{"formula": "Sn on AlGaSb₂(001)", "xc": "r2SCAN with HSE06 band edges", "remark": "this method failed a lab check: a barrier's change between two contacts on one III–V crystal; this method failed a lab check: a barrier's change between two nitrides or other such compounds on Si or Ge", "Schottky barrier to the conduction band [eV]": 0.06, "Schottky barrier to the valence band [eV]": 0.79}
{"formula": "C2/m Al₂O₃(100) covered by P4̄2₁m BaTe₃(001)", "xc": "r2SCAN+rVV10", "separation work [J/m²]": 0.20, "shortest interatomic distance across the interface [Å]": 3.28, "interface dipole potential step ΔV [eV]": -0.45}
{"formula": "P6₃/mmc NiSb(101̄0) covered by I4/mcm CuAl₂(101)", "xc": "r2SCAN+rVV10", "separation work [J/m²]": 1.66, "shortest interatomic distance across the interface [Å]": 2.36, "contact potential [eV]": -0.18}
{"formula": "Cd0.5Mg0.5Se0.375Te0.625/MgS0.4375Te0.5625 on CdSe0.6875Te0.3125(001)", "xc": "HSE06 + spin-orbit coupling", "conduction band lineup (MgS₀.₄₃₇₅Te₀.₅₆₂₅ measured from Cd₀.₅Mg₀.₅Se₀.₃₇₅Te₀.₆₂₅) [eV]": 0.584, "valence band lineup (Cd₀.₅Mg₀.₅Se₀.₃₇₅Te₀.₆₂₅ measured from MgS₀.₄₃₇₅Te₀.₅₆₂₅) [eV]": 0.337, "calculated energy gap of Cd₀.₅Mg₀.₅Se₀.₃₇₅Te₀.₆₂₅ [eV]": 1.917, "calculated energy gap of MgS₀.₄₃₇₅Te₀.₅₆₂₅ [eV]": 2.838}
{"formula": "CuZn(110)/scheelite-structured LiYF₄(101) interface", "xc": "r2SCAN+rVV10", "interfacial spacing d [Å]": 2.24}
{"formula": "Imma SiB₃(100) covered by Pm3̄m Sc₃InN(100)", "xc": "r2SCAN+rVV10", "shortest interatomic distance across the interface [Å]": 1.53, "interface dipole potential step ΔV [eV]": -1.24}
{"formula": "Al in place of Si at the interface of C49-TiSi2(021) on Si(110)", "case": "1.19×10¹⁴ per cm²", "xc": "hybrid DFT (HSE06)", "remark": "the contact is strongly strained; an idealized interface; the same calculation in r2SCAN failed its lab check", "site energy w.r.t. the main interface site (substitutional, bulk-like Si) [eV]": 1.41, "energy for Si-site substitution in the third atomic layer of Si with respect to the main interfacial site [eV]": 0.93, "energy difference ΔE for Si-site substitution in the first Si atomic layer, measured from the main interface site [eV]": 0.00, "substitutional site energy on the Si site in the fourth atomic layer of C49-TiSi₂, relative to the main interface site [eV]": 0.16, "relative energy of a dopant substituting for Si in bulk C49-TiSi₂ (main interface site = 0) [eV]": 0.13}
{"formula": "Ir on GaSb(110)", "xc": "r2SCAN with HSE06 band edges", "remark": "this method failed a lab check: a barrier's change between two contacts on one III–V crystal; this method failed a lab check: a barrier's change between two nitrides or other such compounds on Si or Ge", "Schottky barrier to the conduction band [eV]": 0.27, "Schottky barrier to the valence band [eV]": 0.26}
{"formula": "Fm3̄m LaH₂(110) covered by I4/mmm La₂BiO₂(103)", "xc": "r2SCAN+rVV10", "separation work [J/m²]": 1.11, "shortest interatomic distance across the interface [Å]": 2.31, "contact potential [eV]": 1.73}
{"formula": "R3̄c AlF₃(011̄2) on P3₁21 BeF₂(101̄0)", "xc": "r2SCAN+rVV10 with HSE06 band edges", "valence band lineup (AlF₃ measured from BeF₂) [eV]": 0.16, "conduction band lineup (AlF₃ measured from BeF₂) [eV]": -0.16}
{"formula": "CoSi₂(111)/1L MoTe₂", "xc": "r2SCAN+rVV10", "work per unit area to rigidly separate the interface [J/m²]": 0.405, "height of the monolayer above the substrate surface [Å]": 3.212, "WF of the contact [eV]": 5.283, "change in E_vac after adding the 2D layer [eV]": -0.451}
{"formula": "Fm3̄m Rb₂TeCl₆(111) covered by Pbcn Mo₂C(101)", "xc": "r2SCAN+rVV10", "shortest interatomic distance across the interface [Å]": 2.46, "interface dipole potential step ΔV [eV]": -0.54}
{"formula": "P6₃/mmc MoSe₂(0001) on P4₂/mnm GeO₂(100)", "xc": "r2SCAN+rVV10 with HSE06 band edges", "valence band lineup (MoSe₂ measured from GeO₂) [eV]": 3.74, "conduction band lineup (MoSe₂ measured from GeO₂) [eV]": 1.39}
{"formula": "R3̄c Al₂O₃(0001) covered by Pm3̄m ZrRu(111)", "xc": "r2SCAN+rVV10", "remark": "this method failed a lab check: work of separation", "separation work [J/m²]": 3.50}
{"formula": "iron substituted for aluminum or gallium at the interface between Al₀.₂₅Ga₀.₇₅As and the GaAs(001) substrate", "case": "1.56 × 10¹⁴ atoms per square centimeter", "xc": "DFT (r2SCAN)", "interfacial segregation energy relative to bulk GaAs [eV]": 0.00, "interfacial segregation energy relative to bulk Al₀.₂₅Ga₀.₇₅As [eV]": -0.01, "site-energy difference ΔE (Al₀.₂₅Ga₀.₇₅As interior − GaAs interior) [eV]": 0.01, "band offset shift (Al₀.₂₅Ga₀.₇₅As − GaAs) [eV]": 0.02}
{"formula": "Cr(110)/1L arsenene", "xc": "r2SCAN+rVV10 with HSE06 band edges", "remark": "this method failed a lab check: a barrier's change between two contacts, against spectra", "Schottky barrier to the conduction band [eV]": 0.865, "Schottky barrier to the valence band [eV]": 1.24}